According to r²SCAN+rVV10, hexagonal Cs6CdO4 (P63mc) has an electric field gradient V_zz at Cd of -3.13 ×10²¹ V/m² and a quadrupole asymmetry parameter for cadmium of 0.00.
At the r²SCAN level, hexagonal TaAu3 (P-6m2) shows an imaginary part of the interband dielectric function at 3 eV of 8.7 and an imaginary part of the interband dielectric function at 5 eV of 7.7.
According to r²SCAN+rVV10, SrYAgTe3 (P21/m) has a stiffness matrix element C44 of 20.3 GPa, a stiffness matrix element C55 of 17.4 GPa, a stiffness matrix element C66 of 34.8 GPa, a stiffness matrix element C15 of -4.3 GPa, a stiffness matrix element C25 of -1.0 GPa and a stiffness matrix element C35 of 1.6 GPa.
At the r²SCAN+rVV10 level, Y8GeTe4S3 (R-3m) shows a cell volume per atom of 25.4 Å³/atom.